Computed values

DFT (PBEsol) predicts that the band of the free O-H stretch of hydrogen-bonded OH2 bonded to Y (one mode per cell) at the reacting site before the step Y-O-H* + HfCl4 → Y-O-HfCl3* + HCl (earlier: YCp3 binds at O-H and loses Cp as CpH, then H2O replaces the grafted group's Cp with OH, releasing CpH (twice)) on hydroxylated (101) face of α-cristobalite SiO2 with 4.9 OH nm⁻² present as single silanols (cell area 1.6 nm²) (remark: not checked against measurements; one OH had gained or lost an atom beforehand, which the equation doesn't show; rough, from few k-points) has an IR intensity per cell summed over both in-plane directions of 7.1 km/mol.
DFT (PBEsol) predicts that the band of the Si-O stretch of OH bonded to Si (5 modes per cell) at the reacting site before the step O-H* + MoO2Cl2 → O-MoO2Cl* + HCl on Si(111), with one OH on each top Si atom (1.2 nm² cell) (remark: not checked against measurements; an idealized termination) has an IR intensity per cell from the dynamic dipole normal to the surface of 210 km/mol.